[PBEsol] diffusion of the Co vacancy along the coincidence interface of B20 CoSi(001) with bcc Ta(110), 6:15 surface cells in registry, relative rotation 1°, tantalum strained by 2.7% and -3.2% (remark: the same calculation in r2SCAN missed its lab check; an idealized interface; not relaxed in its magnetic state; the interface was relaxed in a higher electronic state): segregation energy from the same defect in bulk CoSi (negative if bound) = -0.78 eV
[RPBE] diffusion of the Si self-interstitial along the coincidence interface of B20 CoSi(001) with Ti-terminated TiN(111), 6:15 surface unit cells, twist angle 0°, in-plane strain in TiN of 1.5% and -2.4% (remark: the same calculation in r2SCAN missed its lab check; an idealized interface; not relaxed in its magnetic state; the defect's lowest form includes an antisite, and might come apart; the interface was relaxed in a higher electronic state): segregation energy from the same defect in bulk CoSi (negative if bound) = -4.30 eV